r²SCAN+rVV10 gives charge-compensated Mg-doped tetragonal Hf0.5Zr0.5O2 (P42/nmc) with Mg on 3.12% of cation sites and vacancies on 1.56% of O sites (clamped to the polar phase's (111) plane at -3% biaxial strain, in its own lowest orientation, one quasi-random Zr16Hf15MgO63 cell) (remark: the tetragonal cell is distorted, and is tetragonal only on average) a density of 7.903 g/cm³ and an effective polar phonon frequency of 281 cm-1.

r²SCAN+rVV10 predicts that barium-doped Hf0.5Zr0.5O2 in the polar Pca2_1 phase, Ba on 9.38% of cation sites with compensating V_O on 4.69% of O sites (stress-free, one quasi-random Zr15Hf14Ba3O61 cell) (remark: a more distorted form of the stress-free polar phase is lower) has a density of 7.845 g/cm³ and an effective polar phonon frequency of 272 cm-1.

r²SCAN+rVV10 predicts that 50% Zr-substituted polar orthorhombic HfO2 (Pca21) with layer-by-layer dopant filling of adjacent cation planes normal to a (stress-free, Hf16Zr16O64 cell) has a density of 8.273 g/cm³ and an effective polar phonon frequency of 310 cm-1.

r²SCAN+rVV10 predicts that charge-compensated Co-doped tetragonal ZrO2 (P42/nmc) with Co on 6.25% of cation sites and vacancies on 3.12% of O sites (stress-free, one quasi-random Zr30Co2O62 cell) has a density of 5.991 g/cm³ and an effective polar phonon frequency of 226 cm-1.

r²SCAN+rVV10 predicts that polar orthorhombic (Pca21) HfO2 with Sc on 6.25% of the cation sites and compensating vacancies on 1.56% of the O sites (stress-free, one quasi-random Hf30Sc2O63 cell) has a density of 10.105 g/cm³ and an effective polar phonon frequency of 311 cm-1.

r²SCAN+rVV10 predicts that wurtzite Al0.75Sc0.25N doped with O (12.5% of anion sites), charge-compensated by cation vacancies (4.17% of cation sites) (stress-free, one quasi-random Al34Sc12N42O6 cell) has a density of 3.301 g/cm³, an effective polar phonon frequency (perpendicular to c) of 615 cm-1 and an effective polar phonon frequency (along c) of 500 cm-1.

r²SCAN+rVV10 gives polar orthorhombic HfO2 (space group 29) with a cation-site Ce fraction of 6.25% ((111) film at +2% biaxial strain, one quasi-random Hf30Ce2O64 cell) a density of 10.039 g/cm³ and an effective polar phonon frequency of 281 cm-1.

r²SCAN+rVV10 predicts that tetragonal (P42/nmc) HfO2 with Sr on 3.12% of the cation sites and compensating vacancies on 1.56% of the O sites (clamped to the polar phase's (111) plane at +2% biaxial strain, in its own lowest orientation, one quasi-random Hf31SrO63 cell) (remark: the tetragonal cell is distorted, and is tetragonal only on average) has a density of 10.185 g/cm³ and an effective polar phonon frequency of 248 cm-1.

r²SCAN+rVV10 predicts that polar orthorhombic Hf0.5Zr0.5O2 (space group 29) with a cation-site Ti fraction of 6.25% ((001) film at -3% biaxial strain, one quasi-random Hf15Zr15Ti2O64 cell) has a density of 8.408 g/cm³ and an effective polar phonon frequency of 330 cm-1.

PBEsol predicts that site-exchange disorder in cubic Mo3Si [Pm-3n] (long-range order parameter 0.75, where 1 is ordered and 0 random) has a density of 9.08 g/cm³ and a volume change from the perfect crystal with as many sites (uncertain by 0.5 points or more) of 1.4 %.

r²SCAN+rVV10 gives charge-compensated Lu-doped tetragonal ZrO2 (P42/nmc) with Lu on 18.8% of cation sites and vacancies on 4.69% of O sites (stress-free, one quasi-random Zr26Lu6O61 cell) (remark: nearer to cubic than to tetragonal) a density of 6.776 g/cm³ and an effective polar phonon frequency of 237 cm-1.

r²SCAN+rVV10 predicts that charge-compensated Gd-doped tetragonal HfO2 (P42/nmc) with Gd on 12.5% of cation sites and vacancies on 3.12% of O sites (clamped to the polar phase's (111) plane at -2% biaxial strain, in its own lowest orientation, one quasi-random Hf28Gd4O62 cell) (remark: the tetragonal cell is distorted, and is tetragonal only on average) has a density of 10.337 g/cm³ and an effective polar phonon frequency of 247 cm-1.

r²SCAN+rVV10 predicts that amorphous SiOₓ with x = 1.5 (remark: the glass is a bond-switching model) has a density of 2.22 g/cm³.

r2SCAN predicts that amorphous Pd80Si20 (remark: not checked against measurements; a learned potential made the glass) has a density of 10.20 g/cm³ and a rough bulk modulus of 170 GPa.

PBEsol gives site-exchange disorder in orthorhombic IrSi [Pnma] (long-range order parameter 0.90, where 1 is ordered and 0 random) (remark: a cell changed shape, which a film might not allow) a density of 12.8 g/cm³ and a volume change from the perfect crystal with as many sites (uncertain by 0.5 points or more) of 1.6 %.

r²SCAN+rVV10 predicts that m-phase HfO2 (P21/c) with a germanium content of 18.8% of all cations (stress-free, one quasi-random Hf26Ge6O64 cell) (remark: the monoclinic phase is strongly distorted) has a density of 9.403 g/cm³ and an effective polar phonon frequency of 332 cm-1.

r²SCAN+rVV10 predicts that 12.5% Ce-substituted polar orthorhombic HfO2 (Pca21) with layer-by-layer dopant filling of adjacent cation planes normal to b (stress-free, Hf28Ce4O64 cell) has a density of 10.009 g/cm³ and an effective polar phonon frequency of 289 cm-1.

rev-vdW-DF2 predicts that SiBr4 in solid form (molecular crystal, space group P21/c, 4 formula units per primitive cell) has a density of 3.472 g/cm³, a lattice constant along the unique axis of 6.676 Å and a lowest optical phonon wavenumber at Γ of 24 cm-1.

r²SCAN+rVV10 predicts that monoclinic (P21/c) ZrO2 with Y on 12.5% of the cation sites and F on 6.25% of the anion sites (stress-free, one quasi-random Zr28Y4O60F4 cell) has a density of 5.700 g/cm³ and an effective polar phonon frequency of 342 cm-1.

PBEsol gives randomly distributed Cu_Al substitutional defects in orthorhombic AlCu3 [Pmmn] (6.2 per 100 lattice sites, or 25% of the Al sites) a density of 7.99 g/cm³ and a volume change from the perfect crystal with as many sites (uncertain by 0.5 points or more) of -1.1 %.

PBEsol on rescaled r²SCAN cells gives Ti35Al15N50, amorphous phase (without spin) (remark: not checked against measurements; a learned potential made the glass) a density of 4.21 g/cm³.

r²SCAN+rVV10 gives P42/nmc tetragonal Hf0.5Zr0.5O2 containing 9.38% germanium on the metal sites (stress-free, one quasi-random Zr15Hf14Ge3O64 cell) (remark: the tetragonal cell is distorted, and is tetragonal only on average) a density of 7.981 g/cm³ and an effective polar phonon frequency of 209 cm-1.

r²SCAN+rVV10 gives wurtzite ZnO with 2.08% of the anions replaced by Se (stress-free, Zn48O47Se cell) a density of 5.787 g/cm³, an effective polar phonon frequency (perpendicular to c) of 399 cm-1 and an effective polar phonon frequency (along c) of 377 cm-1.

r²SCAN+rVV10 gives m-phase Hf0.5Zr0.5O2 (P21/c) with a germanium content of 6.25% of all cations (clamped to the polar phase's (111) plane at +1% biaxial strain, in its own lowest orientation, one quasi-random Hf15Zr15Ge2O64 cell) (remark: the monoclinic phase is strongly distorted) a density of 7.677 g/cm³ and an effective polar phonon frequency of 243 cm-1.

PBEsol gives randomly distributed Al vacancies in hexagonal IrAl3 [P63/mmc] (6.2 per 100 lattice sites, or 8% of the Al sites) (remark: the perfect host distorts too) a density of 7.40 g/cm³ and a volume change from the perfect crystal with as many sites (uncertain by 0.5 points or more) of -1.9 %.

r²SCAN+rVV10 predicts that amorphous Si4O5N2 (remark: a learned potential made the glass) has a density of 2.50 g/cm³.

r²SCAN+rVV10 predicts that erbium-doped wurtzite GaN (25% of cation sites) (stress-free, one quasi-random Ga36Er12N48 cell) has a density of 7.108 g/cm³, an effective polar phonon frequency (perpendicular to c) of 509 cm-1 and an effective polar phonon frequency (along c) of 444 cm-1.

r²SCAN+rVV10 gives tetragonal (P42/nmc) ZrO2 with Ba on 3.12% of the cation sites and Nb on 6.25% of the cation sites (stress-free, one quasi-random Zr29Nb2BaO64 cell) (remark: the tetragonal cell is distorted, and is tetragonal only on average) a density of 6.068 g/cm³.

r²SCAN+rVV10 predicts that m-phase HfO2 (P21/c) with a titanium content of 6.25% of all cations (clamped to the polar phase's (001) plane at -3% biaxial strain, in its own lowest orientation, one quasi-random Hf30Ti2O64 cell) has a density of 10.297 g/cm³ and an effective polar phonon frequency of 366 cm-1.

rev-vdW-DF2 predicts that solid Mg(C8H20N2)(hfac)2 (C8H20N2 has SMILES CCN(CC)CCN(C)C) (molecular crystal, space group P21/c, 4 formula units per primitive cell, an ordered model of a disordered crystal) has a density of 1.561 g/cm³ and a lattice constant along the unique axis of 13.305 Å.

PBEsol gives randomly distributed Al vacancies in cubic AlIr [Pm-3m] (2.8 per 100 lattice sites, or 6% of the Al sites) a density of 13.7 g/cm³ and a volume change from the perfect crystal with as many sites (uncertain by 0.5 points or more) of -1.5 %.

PBEsol gives randomly distributed Ru_Al substitutional defects in cubic AlRu [Pm-3m] (11.8 per 100 lattice sites, or 24% of the Al sites) a density of 9.07 g/cm³ and a volume change from the perfect crystal with as many sites (uncertain by 0.5 points or more) of 1.0 %.